Computed values

| Compound | System | Theory | Remark | Initial-state O 1s binding-energy shift (relative to its element's mean in the defect-free film) [eV] | Initial-state O 1s binding-energy shift (relative to the same atom without the defect) [eV] |
|---|---|---|---|---|---|
| a-InGaZnO4 | O atom (bonded to 1 In and 2 Zn; 3.81 Å from the defect) at an O vacancy holding one H (charge -1; as H on metal; the missing O was bonded to 2 Ga and 1 Zn; nearest metals Zn at 1.6 Å, Ga at 1.8 Å, Ga at 1.9 Å, Zn at 3.2 Å and In at 3.3 Å) | r2SCAN meta-GGA | not checked against measurements; a learned potential made the glass; it may ionize in a larger cell; metals trap two of the electrons, and in HSE06 such forms are almost never as stable as charge +1; without the cell's charged background, about 0.2 eV higher per unit of positive charge; with the core hole its sign may differ | -0.60 | 0.06 |